At the HSE06 level, In2WN4 [R-3, rhombohedral] shows a computed bandgap energy of 3.18 eV.
At the r2SCAN level, NiAg6Au17 [Immm, orthorhombic] (remark: the magnetic order is undecided) shows a net magnetic moment μ of 0.00 μB per atom.
According to r2SCAN, CuNi3O5 [Cm, monoclinic] has a ΔH_f of -0.83 eV atom⁻¹.
At the r2SCAN level, ScNb3S6 [P6322, hexagonal] shows a ΔH_f of -1.61 eV atom⁻¹.
According to HSE06, lithium niobite (LiNbO2) has a ΔH_f of -2.49 eV atom⁻¹.
According to r²SCAN+rVV10, the (10-1) surface of RuOsTe4 [P2/m] (remark: may be polar) has an E_surf of 1.34 J/m^2.
At the r2SCAN level, the (041) surface of ScNi3 [Cmcm, orthorhombic] shows an E_surf of 2.10 J/m^2.
At the the study of doping limits (r²SCAN, against HSE06's band edges) level, ZnAlAsS [Cc] shows a p-type Fermi level limit above E_v of 0.63 eV, an n-type doping limit below the CBM of 0.90 eV and a doping limit (lesser of n-type and p-type) of 0.63 eV.